Simulation summary

Task: estimate the PBE result for ZrMoP (space group P-62m) ((0001) plane strained biaxially by +1.6%) (remark: doubtful: it includes the strain energy of another functional's geometry).
Answer: strain energy per atom -2.895 meV/atom

Task: estimate the PBE+D3(BJ) result for Sb2Se3 (space group Pnma) (+1.5% biaxial strain in the (100) plane).
Answer: d_max from Se to its first coordination shell 2.809 Å and strain perpendicular to the (100) plane -1.281 %

Task: estimate the PET-MAD-S 1.6 (machine-learned potential) result for Mg3Pb5S7Se (space group R3m) (remark: without LO-TO splitting).
Answer: top zone-centre optical mode 317 1/cm

Q: What does MS2 give for InBP2 (space group P3m1) (uniaxial strain ∥ [0001]: +3%)?
A: The average DOS within approximately ±0.2 eV of the Fermi level is 0.085 states/eV per atom.

Task: estimate the rigid-ion Morse (force field) result for ilmenite-type zinc metagermanate (space group R-3) (+1% equibiaxial strain in (10-10), other strain components zero).
Answer: strain energy per atom 2.572 meV/atom and mean biaxial stress (tension positive) 4.110 GPa

Task: estimate the PET-MAD-S 1.6 (machine-learned potential) result for Ti2Si3C5 (space group R3m).
Answer: G_Hill 106.9 GPa, modulus of elasticity (Hill average) 269.2 GPa, elastic stiffness c11 369.3 GPa, elastic stiffness c12 91.72 GPa, elastic stiffness c13 97.07 GPa and elastic stiffness c33 365.9 GPa

Q: What does PBE give for Cr11MnP6 (space group Imm2)?
A: The average volume per atom is 11.7 Å³/atom.

Q: What does PBE give for Ti2IrNiSi2 (space group P2_1/m) (uniaxial strain ∥ [001]: -0.75%)?
A: The strain energy per atom is 0.683 meV/atom and the uniaxial normal stress (compression negative) is -1.798 GPa.